compound; symmetry; method; result
Y₂AgAu₃; P3̄m1, no. 164; r2SCAN; "average Bader volume of Y 14.6 Å³; average Bader volume of Ag 19.7 Å³; average Bader volume of Au 26.2 Å³"
Tl₃InU₂Se₆; C2/m, no. 12; r2SCAN+rVV10; "number of electrons in occupied 6s states per Tl atom 1.9; occupied Tl 6s band centre relative to E_F -5.52 eV; number of electrons in occupied 6p states per Tl atom 0.9; number of electrons in occupied 5s states per In atom 1.2; occupied In 5s band centre relative to E_F -5.38 eV; number of electrons in occupied 5p states per In atom 1.4"
Ag₆PdF₈; P3̄1m, no. 162; r2SCAN; maximum local spin magnetic moment μ_spin within a sphere 1.36 μB
K3Na5Cl8; R-3m; r2SCAN+rVV10; "convex hull distance ΔE_hull 24 meV atom⁻¹; cohesive energy 3.36 eV/atom; ρ_calc 2.16 g/cc"
BiCu₂AlSe₄; I4̄2m, no. 121; r2SCAN shifted to the HSE06 gap + spin-orbit coupling; "long-wavelength refractive index 3.19; ion-clamped dielectric constant 10.2; n at 589 nm 2.96; long-wavelength Δn 0.337; birefringence Δn at 589 nm 0.620; direct-transition absorption onset at α = 1 × 10⁴ cm⁻¹ 1.28 eV"
Au₅In₃; Cmmm, no. 65; r2SCAN; "Re ε_r at 633 nm wavelength -22; imaginary permittivity ε″ at 633 nm 16"
Mo₃FeB₃; Cmcm, no. 63; r2SCAN + spin-orbit coupling; "Fe orbital moment for magnetization along the a axis 0.057 μB; orbital magnetic moment of iron with spins along the b axis 0.041 μB"
C₁₂H₁₂IN₃O; P1̄, no. 2; r2SCAN+rVV10; "size of the I NMR quadrupolar coupling C_Q 1936 MHz; maximum iodine nuclear quadrupole resonance (NQR) frequency 581 MHz"